HSE06 + Boltzmann transport with a constant mean free path run on CaRu2P2 (No. 139), at the r2SCAN equilibrium geometry (remark: not checked against measurements) finished: transverse orbital magnetoresistance Δρ/ρ (averaged over three axes, with field times mean free path at 100 T nm) = 0.34 %, transverse orbital magnetoresistance Δρ/ρ (averaged over three axes, with field times mean free path at 1000 T nm) = 14 %, longitudinal orbital magnetoresistance Δρ/ρ (averaged over three axes, with field times mean free path at 100 T nm) = 0.14 %, longitudinal orbital magnetoresistance Δρ/ρ (averaged over three axes, with field times mean free path at 1000 T nm) = 5.6 %
LAK + Boltzmann transport with a constant mean free path run on LaPt5 (No. 191), at the r2SCAN equilibrium geometry (remark: not checked against measurements) finished: transverse orbital magnetoresistance Δρ/ρ (averaged over three axes, with field times mean free path at 100 T nm) = 3.5 %, transverse orbital magnetoresistance Δρ/ρ (averaged over three axes, with field times mean free path at 1000 T nm) = 66 %, longitudinal orbital magnetoresistance Δρ/ρ (averaged over three axes, with field times mean free path at 100 T nm) = 1.9 %, longitudinal orbital magnetoresistance Δρ/ρ (averaged over three axes, with field times mean free path at 1000 T nm) = 24 %
LAK + Boltzmann transport with a constant mean free path run on CaPt5 (P6/mmm), r2SCAN structure (remark: not checked against measurements) finished: transverse orbital magnetoresistance Δρ/ρ (averaged over three axes, with field times mean free path at 100 T nm) = 2.5 %, transverse orbital magnetoresistance Δρ/ρ (averaged over three axes, with field times mean free path at 1000 T nm) = 51 %, longitudinal orbital magnetoresistance Δρ/ρ (averaged over three axes, with field times mean free path at 100 T nm) = 0.94 %, longitudinal orbital magnetoresistance Δρ/ρ (averaged over three axes, with field times mean free path at 1000 T nm) = 13 %
PBEsol + Boltzmann transport with a constant mean free path run on tetragonal dichromium boride, at the r2SCAN equilibrium geometry (remark: not checked against measurements; the lattice has imaginary phonons at 295 K in one or more functionals) finished: transverse orbital magnetoresistance Δρ/ρ (averaged over three axes, with field times mean free path at 100 T nm) = 1.7 %, transverse orbital magnetoresistance Δρ/ρ (averaged over three axes, with field times mean free path at 1000 T nm) = 41 %, longitudinal orbital magnetoresistance Δρ/ρ (averaged over three axes, with field times mean free path at 100 T nm) = 0.85 %, longitudinal orbital magnetoresistance Δρ/ρ (averaged over three axes, with field times mean free path at 1000 T nm) = 18 %
r²SCAN + SOC + Boltzmann transport with a constant mean free path run on tetragonal BaNi2P4, at the r2SCAN equilibrium geometry (remark: not checked against measurements) finished: transverse orbital magnetoresistance Δρ/ρ (averaged over three axes, with field times mean free path at 100 T nm) = 2.3 %, transverse orbital magnetoresistance Δρ/ρ (averaged over three axes, with field times mean free path at 1000 T nm) = 61 %, longitudinal orbital magnetoresistance Δρ/ρ (averaged over three axes, with field times mean free path at 100 T nm) = 0.93 %, longitudinal orbital magnetoresistance Δρ/ρ (averaged over three axes, with field times mean free path at 1000 T nm) = 15 %
r²SCAN + Boltzmann transport with a constant mean free path run on YNi12B6 (No. 166), at the r2SCAN equilibrium geometry (remark: not checked against measurements) finished: transverse orbital magnetoresistance Δρ/ρ (averaged over three axes, with field times mean free path at 100 T nm) = 2.4 %, transverse orbital magnetoresistance Δρ/ρ (averaged over three axes, with field times mean free path at 1000 T nm) = 52 %, longitudinal orbital magnetoresistance Δρ/ρ (averaged over three axes, with field times mean free path at 100 T nm) = 1.1 %, longitudinal orbital magnetoresistance Δρ/ρ (averaged over three axes, with field times mean free path at 1000 T nm) = 22 %
LAK + Boltzmann transport with a constant mean free path run on AuTe2I (No. 51), structure optimized with r2SCAN, axes chosen so that a > c > b (remark: not checked against measurements; without dispersion, so weakly bound layers or chains may lie too far apart; its Fermi surface is small, so slight doping could change this greatly) finished: transverse orbital magnetoresistance Δρ/ρ (averaged over three axes, with field times mean free path at 100 T nm) = 3.9 %, transverse orbital magnetoresistance Δρ/ρ (averaged over three axes, with field times mean free path at 1000 T nm) = 210 %, longitudinal orbital magnetoresistance Δρ/ρ (averaged over three axes, with field times mean free path at 100 T nm) = 0.26 %, longitudinal orbital magnetoresistance Δρ/ρ (averaged over three axes, with field times mean free path at 1000 T nm) = 1.9 %
PBEsol + Boltzmann transport with a constant mean free path run on SrHgSn (No. 186), at the r2SCAN equilibrium geometry (remark: not checked against measurements) finished: transverse orbital magnetoresistance Δρ/ρ (averaged over three axes, with field times mean free path at 100 T nm) = 5.9 %, transverse orbital magnetoresistance Δρ/ρ (averaged over three axes, with field times mean free path at 1000 T nm) = 170 %, longitudinal orbital magnetoresistance Δρ/ρ (averaged over three axes, with field times mean free path at 100 T nm) = 2.1 %, longitudinal orbital magnetoresistance Δρ/ρ (averaged over three axes, with field times mean free path at 1000 T nm) = 24 %
r²SCAN + Boltzmann transport with a constant mean free path run on Ba5Al5Sn (No. 187), at the r2SCAN equilibrium geometry (remark: not checked against measurements) finished: transverse orbital magnetoresistance Δρ/ρ (averaged over three axes, with field times mean free path at 100 T nm) = 1.2 %, transverse orbital magnetoresistance Δρ/ρ (averaged over three axes, with field times mean free path at 1000 T nm) = 32 %, longitudinal orbital magnetoresistance Δρ/ρ (averaged over three axes, with field times mean free path at 100 T nm) = 0.30 %, longitudinal orbital magnetoresistance Δρ/ρ (averaged over three axes, with field times mean free path at 1000 T nm) = 4.1 %
LAK + Boltzmann transport with a constant mean free path run on MgOs3B4 (No. 63), crystal structure from r2SCAN, cell edges a, c, b in order of increasing length (remark: not checked against measurements) finished: transverse orbital magnetoresistance Δρ/ρ (averaged over three axes, with field times mean free path at 100 T nm) = 0.77 %, transverse orbital magnetoresistance Δρ/ρ (averaged over three axes, with field times mean free path at 1000 T nm) = 36 %, longitudinal orbital magnetoresistance Δρ/ρ (averaged over three axes, with field times mean free path at 100 T nm) = 0.26 %, longitudinal orbital magnetoresistance Δρ/ρ (averaged over three axes, with field times mean free path at 1000 T nm) = 8.3 %
LAK + Boltzmann transport with a constant mean free path run on WRh3 (No. 194), at the r2SCAN equilibrium geometry (remark: not checked against measurements) finished: transverse orbital magnetoresistance Δρ/ρ (averaged over three axes, with field times mean free path at 100 T nm) = 1.3 %, transverse orbital magnetoresistance Δρ/ρ (averaged over three axes, with field times mean free path at 1000 T nm) = 36 %, longitudinal orbital magnetoresistance Δρ/ρ (averaged over three axes, with field times mean free path at 100 T nm) = 0.37 %, longitudinal orbital magnetoresistance Δρ/ρ (averaged over three axes, with field times mean free path at 1000 T nm) = 7.4 %
r²SCAN + Boltzmann transport with a constant mean free path run on ZrGeTe (No. 129), at the r2SCAN equilibrium geometry (remark: not checked against measurements) finished: transverse orbital magnetoresistance Δρ/ρ (averaged over three axes, with field times mean free path at 100 T nm) = 3.8 %, transverse orbital magnetoresistance Δρ/ρ (averaged over three axes, with field times mean free path at 1000 T nm) = 120 %, longitudinal orbital magnetoresistance Δρ/ρ (averaged over three axes, with field times mean free path at 100 T nm) = 2.9 %, longitudinal orbital magnetoresistance Δρ/ρ (averaged over three axes, with field times mean free path at 1000 T nm) = 56 %
HSE06 + Boltzmann transport with a constant mean free path run on B2 rhodium aluminide (No. 221), at the r2SCAN equilibrium geometry (remark: not checked against measurements) finished: transverse orbital magnetoresistance Δρ/ρ (averaged over three axes, with field times mean free path at 100 T nm) = 0.68 %, transverse orbital magnetoresistance Δρ/ρ (averaged over three axes, with field times mean free path at 1000 T nm) = 26 %, longitudinal orbital magnetoresistance Δρ/ρ (averaged over three axes, with field times mean free path at 100 T nm) = 0.077 %, longitudinal orbital magnetoresistance Δρ/ρ (averaged over three axes, with field times mean free path at 1000 T nm) = 1.5 %
r²SCAN + Boltzmann transport with a constant mean free path run on Li2AgPb (F-43m), r2SCAN structure (remark: not checked against measurements) finished: transverse orbital magnetoresistance Δρ/ρ (averaged over three axes, with field times mean free path at 100 T nm) = 0.78 %, transverse orbital magnetoresistance Δρ/ρ (averaged over three axes, with field times mean free path at 1000 T nm) = 24 %, longitudinal orbital magnetoresistance Δρ/ρ (averaged over three axes, with field times mean free path at 100 T nm) = 0.86 %, longitudinal orbital magnetoresistance Δρ/ρ (averaged over three axes, with field times mean free path at 1000 T nm) = 19 %
HSE06 + Boltzmann transport with a constant mean free path run on KNb4O5F (No. 123), at the r2SCAN equilibrium geometry (remark: not checked against measurements) finished: transverse orbital magnetoresistance Δρ/ρ (averaged over three axes, with field times mean free path at 100 T nm) = 0.42 %, transverse orbital magnetoresistance Δρ/ρ (averaged over three axes, with field times mean free path at 1000 T nm) = 31 %, longitudinal orbital magnetoresistance Δρ/ρ (averaged over three axes, with field times mean free path at 100 T nm) = 0.025 %, longitudinal orbital magnetoresistance Δρ/ρ (averaged over three axes, with field times mean free path at 1000 T nm) = 0.67 %
r²SCAN + SOC + Boltzmann transport with a constant mean free path run on KNi2In9 (No. 191), at the r2SCAN equilibrium geometry (remark: not checked against measurements) finished: transverse orbital magnetoresistance Δρ/ρ (averaged over three axes, with field times mean free path at 100 T nm) = 2.9 %, transverse orbital magnetoresistance Δρ/ρ (averaged over three axes, with field times mean free path at 1000 T nm) = 69 %, longitudinal orbital magnetoresistance Δρ/ρ (averaged over three axes, with field times mean free path at 100 T nm) = 1.2 %, longitudinal orbital magnetoresistance Δρ/ρ (averaged over three axes, with field times mean free path at 1000 T nm) = 20 %
LAK + Boltzmann transport with a constant mean free path run on Nb3Be2 (P4/mbm), r2SCAN structure (remark: not checked against measurements) finished: transverse orbital magnetoresistance Δρ/ρ (averaged over three axes, with field times mean free path at 100 T nm) = 1.8 %, transverse orbital magnetoresistance Δρ/ρ (averaged over three axes, with field times mean free path at 1000 T nm) = 40 %, longitudinal orbital magnetoresistance Δρ/ρ (averaged over three axes, with field times mean free path at 100 T nm) = 0.51 %, longitudinal orbital magnetoresistance Δρ/ρ (averaged over three axes, with field times mean free path at 1000 T nm) = 8.7 %
LAK + Boltzmann transport with a constant mean free path run on La3Ni2B2N3 (No. 139), at the r2SCAN equilibrium geometry (remark: not checked against measurements) finished: transverse orbital magnetoresistance Δρ/ρ (averaged over three axes, with field times mean free path at 100 T nm) = 2.2 %, transverse orbital magnetoresistance Δρ/ρ (averaged over three axes, with field times mean free path at 1000 T nm) = 61 %, longitudinal orbital magnetoresistance Δρ/ρ (averaged over three axes, with field times mean free path at 100 T nm) = 0.94 %, longitudinal orbital magnetoresistance Δρ/ρ (averaged over three axes, with field times mean free path at 1000 T nm) = 20 %
HSE06 + Boltzmann transport with a constant mean free path run on Heusler Ni2ZrIn (No. 225), at the r2SCAN equilibrium geometry (remark: not checked against measurements) finished: transverse orbital magnetoresistance Δρ/ρ (averaged over three axes, with field times mean free path at 100 T nm) = 1.7 %, transverse orbital magnetoresistance Δρ/ρ (averaged over three axes, with field times mean free path at 1000 T nm) = 43 %, longitudinal orbital magnetoresistance Δρ/ρ (averaged over three axes, with field times mean free path at 100 T nm) = 1.2 %, longitudinal orbital magnetoresistance Δρ/ρ (averaged over three axes, with field times mean free path at 1000 T nm) = 18 %
r²SCAN + SOC + Boltzmann transport with a constant mean free path run on ZrGe2 (Cmcm), r2SCAN structure, axes c < a < b (remark: not checked against measurements) finished: transverse orbital magnetoresistance Δρ/ρ (averaged over three axes, with field times mean free path at 100 T nm) = 3.0 %, transverse orbital magnetoresistance Δρ/ρ (averaged over three axes, with field times mean free path at 1000 T nm) = 73 %, longitudinal orbital magnetoresistance Δρ/ρ (averaged over three axes, with field times mean free path at 100 T nm) = 1.6 %, longitudinal orbital magnetoresistance Δρ/ρ (averaged over three axes, with field times mean free path at 1000 T nm) = 37 %
HSE06 + Boltzmann transport with a constant mean free path run on Li2Ta3N5 (No. 12), structure optimized with r2SCAN, axes chosen so that a > c > b (remark: not checked against measurements) finished: transverse orbital magnetoresistance Δρ/ρ (averaged over three axes, with field times mean free path at 100 T nm) = 1.8 %, transverse orbital magnetoresistance Δρ/ρ (averaged over three axes, with field times mean free path at 1000 T nm) = 51 %, longitudinal orbital magnetoresistance Δρ/ρ (averaged over three axes, with field times mean free path at 100 T nm) = 0.64 %, longitudinal orbital magnetoresistance Δρ/ρ (averaged over three axes, with field times mean free path at 1000 T nm) = 12 %
r²SCAN + SOC + Boltzmann transport with a constant mean free path run on HfPtSi (No. 62), r²SCAN geometry, b < a < c setting (remark: not checked against measurements; its Fermi surface is small, so slight doping could change this greatly) finished: transverse orbital magnetoresistance Δρ/ρ (averaged over three axes, with field times mean free path at 100 T nm) = 6.1 %, transverse orbital magnetoresistance Δρ/ρ (averaged over three axes, with field times mean free path at 1000 T nm) = 190 %, longitudinal orbital magnetoresistance Δρ/ρ (averaged over three axes, with field times mean free path at 100 T nm) = 0.97 %, longitudinal orbital magnetoresistance Δρ/ρ (averaged over three axes, with field times mean free path at 1000 T nm) = 10 %
r²SCAN + SOC + Boltzmann transport with a constant mean free path run on BaAl2 (No. 227), at the r2SCAN equilibrium geometry (remark: not checked against measurements) finished: transverse orbital magnetoresistance Δρ/ρ (averaged over three axes, with field times mean free path at 100 T nm) = 1.2 %, transverse orbital magnetoresistance Δρ/ρ (averaged over three axes, with field times mean free path at 1000 T nm) = 41 %, longitudinal orbital magnetoresistance Δρ/ρ (averaged over three axes, with field times mean free path at 100 T nm) = 0.45 %, longitudinal orbital magnetoresistance Δρ/ρ (averaged over three axes, with field times mean free path at 1000 T nm) = 7.5 %
PBEsol + Boltzmann transport with a constant mean free path run on YPdGa (Pnma), r2SCAN structure, axes b < a < c (remark: not checked against measurements) finished: transverse orbital magnetoresistance Δρ/ρ (averaged over three axes, with field times mean free path at 100 T nm) = 2.4 %, transverse orbital magnetoresistance Δρ/ρ (averaged over three axes, with field times mean free path at 1000 T nm) = 53 %, longitudinal orbital magnetoresistance Δρ/ρ (averaged over three axes, with field times mean free path at 100 T nm) = 1.3 %, longitudinal orbital magnetoresistance Δρ/ρ (averaged over three axes, with field times mean free path at 1000 T nm) = 22 %